At the r²SCAN level, substitutional N on the C site (site 2 of 3) in C5 Ta4 Zr1 (R-3m, #166) (1 out of 20) shows a D(E) averaged from about 0.4 eV below to about 0.4 eV above E_F of 0.280 states/eV per atom. At the LDA level, Ti3Co3Ge2Si (P3) shows a D(E) averaged from about 0.4 eV below to about 0.4 eV above E_F of 0.768 states/eV per atom. At the revPBE level, fcc Pd (remark: doubtful) shows a D(E) averaged from about 0.4 eV below to about 0.4 eV above E_F of 1.570 states/eV per atom. At the r²SCAN level, Bi1 Cu1 O1 Te1 (P4/nmm, #129) (remark: doubtful) shows a D(E) averaged from about 0.4 eV below to about 0.4 eV above E_F of 0.088 states/eV per atom. At the PBEsol level, substitutional Ge on the Si site (site 2 of 4) in Ir1 Si4 Ti3 (Pm, #6) (6.25% Ge doping) (remark: doubtful: the average over energy may be far from the value at the Fermi level itself, and can even change the other way) shows a D(E) averaged from about 0.4 eV below to about 0.4 eV above E_F of 0.562 states/eV per atom. According to r²SCAN, a neutral O interstitial in MgCu2 (Fd-3m) (24-atom cell) has a D(E) averaged from about 0.4 eV below to about 0.4 eV above E_F of 0.329 states/eV per atom. At the optB86b-vdW level, As1 Ga4 N2 P1 (P3m1, #156) shows a D(E) averaged from about 0.4 eV below to about 0.4 eV above E_F of 0.090 states/eV per atom. According to PBE+D3(BJ), Li3 Pb1 (Fm-3m, #225) has a D(E) averaged from about 0.4 eV below to about 0.4 eV above E_F of 0.308 states/eV per atom. According to LDA, F3 Mg1 N3 Pd1 Pt2 (Pm, #6) has a D(E) averaged from about 0.4 eV below to about 0.4 eV above E_F of 0.369 states/eV per atom. At the PBE level, substitutional Sr on the Ba site in ThCr2Si2-type BaPd2As2 (1 out of 5) shows a D(E) averaged from about 0.4 eV below to about 0.4 eV above E_F of 0.487 states/eV per atom. According to PBEsol, Zr2WMoAl12 (Pmmm) has a D(E) averaged from about 0.4 eV below to about 0.4 eV above E_F of 0.349 states/eV per atom. According to LDA, substitutional Sb on the vanadium site in S3 Se1 V1 W1 (P3m1, #156) (1 out of 4) has a D(E) averaged from about 0.4 eV below to about 0.4 eV above E_F of 0.365 states/eV per atom. According to LDA, Mn substituting for Ti in ZrTi2N3 (Immm) (25% Mn) has a D(E) averaged from about 0.4 eV below to about 0.4 eV above E_F of 0.433 states/eV per atom, a spin polarization near E_F of 16.80 %, a net magnetic moment of the simulation cell (spin only) of 4.405 Bohr magnetons and a maximum site-projected spin moment of 4.095 Bohr magnetons. According to PBE, a neutral O interstitial in WMoN2 (P63/mmc) (32-atom cell) (remark: doubtful: the average over energy may be far from the value at the Fermi level itself, and can even change the other way) has a D(E) averaged from about 0.4 eV below to about 0.4 eV above E_F of 0.347 states/eV per atom. According to PBEsol, substitutional Al on the Ni site in B20 NiSi (P213, #198) (12.5% Al doping) has a D(E) averaged from about 0.4 eV below to about 0.4 eV above E_F of 0.437 states/eV per atom. At the r²SCAN level, substitutional Al on the Ge site (site 2 of 3) in Ge3 Si5 Ti4 (C2, #5) (1 out of 9) shows a D(E) averaged from about 0.4 eV below to about 0.4 eV above E_F of 0.362 states/eV per atom. At the WC level, substitutional In on the Si site (next to 4 Ge) in C1 Ge3 Si4 (R3m, #160) (25% In doping) shows a D(E) averaged from about 0.4 eV below to about 0.4 eV above E_F of 0.190 states/eV per atom. According to PBEsol, hexagonal Laves phase CaMg2 has a D(E) averaged from about 0.4 eV below to about 0.4 eV above E_F of 0.680 states/eV per atom. According to PBEsol, substitutional Co on the Rh site (12-fold site) in Rh3 Si2 (P-3m1, #164) (1 out of 18) has a D(E) averaged from about 0.4 eV below to about 0.4 eV above E_F of 0.253 states/eV per atom. According to SCAN, N substituting for C (next to 3 Ti and 3 V) in Ti3VAl2C2 (P3m1) (12.5% N) has a D(E) averaged from about 0.4 eV below to about 0.4 eV above E_F of 0.426 states/eV per atom. According to PBEsol, substitutional Sb on the Sn site in cubic Nb3Sn (25% Sb doping) (remark: doubtful) has a D(E) averaged from about 0.4 eV below to about 0.4 eV above E_F of 0.951 states/eV per atom. At the r2SCAN+SOC level, substitutional W on the Nb site in Nb2CIn MAX phase (P63/mmc, #194) (1 out of 16) shows a D(E) averaged from about 0.4 eV below to about 0.4 eV above E_F of 0.430 states/eV per atom. According to LAK, dhcp Al (remark: doubtful) has a D(E) averaged from about 0.4 eV below to about 0.4 eV above E_F of 0.392 states/eV per atom. At the PW91 level, Al5 Co2 (C2/m, #12) shows a D(E) averaged from about 0.4 eV below to about 0.4 eV above E_F of 0.419 states/eV per atom. At the PBEsol level, substitutional Ga on the Si site (site 3 of 3) in C2 Mo1 Si1 (P3m1, #156) (1 out of 12) shows a D(E) averaged from about 0.4 eV below to about 0.4 eV above E_F of 0.387 states/eV per atom. According to PBEsol, C5 Hf2 Nb1 Ti2 (Imm2, #44) has a D(E) averaged from about 0.4 eV below to about 0.4 eV above E_F of 0.222 states/eV per atom. At the PBEsol level, Si2CGe (P-4m2) shows a D(E) averaged from about 0.4 eV below to about 0.4 eV above E_F of 0.192 states/eV per atom. At the PBE level, Br1 N1 Ta1 (P3m1, #156) shows a D(E) averaged from about 0.4 eV below to about 0.4 eV above E_F of 0.425 states/eV per atom. At the PBE level, Ba2 Bi1 O6 Pb1 (C2/m, #12) shows a D(E) averaged from about 0.4 eV below to about 0.4 eV above E_F of 0.110 states/eV per atom and an enthalpy of mixing ΔH_mix from the C2/m end members BaBiO3 and BaPbO3 of -6.653 meV per atom. According to r²SCAN, substitutional Sb on the As site (site 3 of 8) in As4 P1 (Cm, #8) (1 out of 24) has a D(E) averaged from about 0.4 eV below to about 0.4 eV above E_F of 0.124 states/eV per atom. According to PBE, Au (Fm-3m, #225) has a D(E) averaged from about 0.4 eV below to about 0.4 eV above E_F of 0.316 states/eV per atom. According to PBE, a neutral Hg interstitial in HgBa2CuO4 (P4/mmm) (32-atom cell) has a D(E) averaged from about 0.4 eV below to about 0.4 eV above E_F of 0.095 states/eV per atom.